Calculated properties

When a shorted capacitor of polar (Pca21) Hf0.5Zr0.5O2 (111) between Ru(0001) electrodes (6 cation planes thick, ordered alloy, hcp Ru strained to fit the film, abrupt single-domain model, polarization counted from cubic fluorite, with Nb in place of all the outermost cations and 1/2 O added for each outermost cation at its top interface, polarized toward the top interface, at the interface that the polarization points toward) is calculated with r²SCAN+rVV10 (remark: not checked against measurements; the film became distorted at an interface; the film reconstructed here), the O(film)–Ru(electrode) contacts per unit interface area is 11.0 per nm², the minimum d(O–Ru) across the interface (film O, electrode Ru) is 1.97 Å, the average O–Ru contact length (O in the film, Ru in the electrode) is 2.08 Å, the Nb(film)–Ru(electrode) contacts per unit interface area is 30.9 per nm², the minimum d(Nb–Ru) across the interface (film Nb, electrode Ru) is 2.87 Å and the average Nb–Ru contact length (Nb in the film, Ru in the electrode) is 3.34 Å.

When a shorted capacitor of tetragonal (P4mm) BaTiO3 (001) between RuO2-ended SrRuO3(001) electrodes (17 cation planes thick, ending in BaO, at -1% biaxial strain, cubic perovskite SrRuO3 strained to fit the film, abrupt single-domain model, at the interface that the polarization points toward) is calculated with r²SCAN+rVV10 (remark: not checked against measurements), the O(film)–Ru(electrode) contacts per unit interface area is 6.5 per nm², the minimum d(O–Ru) across the interface (film O, electrode Ru) is 2.09 Å, the average O–Ru contact length (O in the film, Ru in the electrode) is 2.09 Å, the Ba(film)–O(electrode) contacts per unit interface area is 26.0 per nm², the minimum d(Ba–O) across the interface (film Ba, electrode O) is 2.79 Å and the average Ba–O contact length (Ba in the film, O in the electrode) is 2.79 Å.

When a shorted capacitor of tetragonal (P4mm) BaTiO3 (001) between Ru-ended RuAl(001) electrodes (16 cation planes thick, ending in TiO2 below and BaO above, CsCl-type RuAl strained to fit the film, abrupt single-domain model, polarized toward the top interface, at the interface that the polarization points away from) is calculated with r²SCAN+rVV10 (remark: not checked against measurements; the electrode is strained by up to 5.9%), the O(film)–Ru(electrode) contacts per unit interface area is 12.7 per nm², the minimum d(O–Ru) across the interface (film O, electrode Ru) is 2.05 Å, the average O–Ru contact length (O in the film, Ru in the electrode) is 2.05 Å, the Ti(film)–Ru(electrode) contacts per unit interface area is 25.4 per nm², the minimum d(Ti–Ru) across the interface (film Ti, electrode Ru) is 2.89 Å and the average Ti–Ru contact length (Ti in the film, Ru in the electrode) is 2.89 Å.